Task: estimate the r2SCAN-D4/SMD//B3LYP-D4 result for water attack facilitated by H3PO4(aq) on the SiN_x model cluster SiF3-NHSi(NH2)3 with rupture of the Si–N bond (3 further explicit waters, etchant at 1 mol/L, associative path) (remark: this method missed its lab check).
Answer: ΔG of the reactant complex vs. separated reactants (25 °C) -13.0 kJ/mol, free energy of the Si–O bond-forming transition state TS1 relative to the isolated reactants at 25 °C 2.3 kJ/mol, Gibbs energy change from the separated reactants to the first intermediate (adduct) at 25 °C -11.9 kJ/mol, TS2 free energy referenced to the free reactants (H-transfer step, T = 25 °C) -11.0 kJ/mol, relative Gibbs energy of the adduct INT2 (25 °C, separated reactants as zero) -49.9 kJ/mol and free energy of the third activated complex (H transfer) relative to the sum of the individual reactant free energies at 25 °C -37.0 kJ/mol

Q: What does r2SCAN-D4/SMD//B3LYP-D4 give for the aqueous oxidation of the Ge-H bond in GeH3-H by H2O2 with HF (3 further explicit waters, etchant at 1 mol/L, its parts already together, one-step oxidation) (remark: this method missed its lab check)?
A: The ΔG of the reactant complex vs. separated reactants (25 °C) is 24.7 kJ/mol, the ΔG‡ relative to separated reactants (Ge-O and H-O forming, Ge-H and O-O breaking, 25 °C) is 85.7 kJ/mol and the ΔG_PC relative to isolated reactants (T = 25 °C) is -346.2 kJ/mol.